c-boron nitride, point defect Ni_B, net spin 3 μB at charge 0 and 2 μB at charge -1
functional: r²SCAN
remark: such barriers missed their lab check, and real ones can be far lower
E_b (Marcus), hole capture, q = -1: 2.29 eV

cassiterite (tin dioxide), nearest-neighbor Ta_Sn–N_O pair, in its lowest form at each charge
functional: HSE
remark: not checked against measurements
minimum principal component of the elastic dipole tensor for q = 0 (positive = expansive): -1.8 eV
median of the three elastic dipole tensor eigenvalues for the defect with charge 0 (positive when the crystal tends to expand): -0.9 eV
P_1 in the 0 charge state (elastic dipole principal values ordered P_1 ≥ P_2 ≥ P_3, positive for dilatation of the crystal): 1.9 eV

O vacancy decorated with 2 H atoms near the amorphous La2O3/amorphous SiO2 interface, 1.8 Å into the amorphous La2O3 from interface 1
functional: HISS
remark: one site in one model; a nearby site is lower; a lower state of another sort isn't counted; includes a wider rearrangement of the stack; not checked against measurements
binding energy against dissociation into 2 free H atoms (positive = bound), with charge +1 conserved: 5.58 eV

C6H6* → CHCHCHCHCHCH* over the Ir(100) slab
functional: r²SCAN+rVV10//rev-vdW-DF2
remark: not checked against measurements
ΔE of reaction with adsorbates at infinite separation: 0.19 eV

corundum (alumina), nearest-neighbor Y_Al–C_O pair, charge +1, spin 1/2, about C1 symmetry
functional: r²SCAN on HSE06 geometries
remark: a lower, rearranged state exists
spin population summed over all Al atoms: 0.06 electrons
spin population summed over all C atoms: 0.69 electrons
spin population summed over all O atoms: 0.20 electrons
spin population summed over all Y atoms: 0.04 electrons

gas-phase ion-pair formation e⁻ + Fe(CO)4(PMe3) → Fe(CO)4⁻ + PMe3⁺ + e⁻
functional: PBE0-D3(BJ)//ωB97X-D3(BJ)
remark: not checked against measurements; the double hybrid and the other functionals disagree
thermochemical onset at 0 K: 7.48 eV

titanium disilicide (TiSi2) (Cmcm), chlorine trapped by the silicon vacancy, the lowest of the inequivalent Si sites, Cl next to 4 Ti and 8 Si
functional: r²SCAN
QTAIM atomic charge q(Cl): -0.76 e
Cl Bader volume: 16.8 Å3

an O vacancy near the interface of orthorhombic Hf0.5Zr0.5O2(100) on amorphous Al2O3, 5.1 Å into the amorphous Al2O3 from interface 1, total charge +1, reaction: H in the O vacancy → the vacancy + H on a nearby anion
functional: r²SCAN
remark: one path at one site in one model; an end point may not be fully relaxed; only H's modes are counted; not checked against measurements
ZPE correction to the forward barrier (H): -0.044 eV
zero-point correction to the forward migration or reaction barrier for ²H: -0.031 eV
ZPVE correction to the reverse reaction barrier with H: -0.157 eV
ΔZPE of the reverse barrier with deuterium: -0.111 eV
reaction ZPE change, products minus reactants, with ¹H: 0.113 eV
difference in zero-point energy between products and reactants, with deuterium: 0.080 eV